Computed values

Formula & Symmetry & System & Functional & Calculated energy band gap [eV] \\
\hline
AlScLa2O6 & #123 & 5 GPa & HSE03 & 4.12 \\
Ru2TiTa & #123 & - & rSCAN & 0.00 \\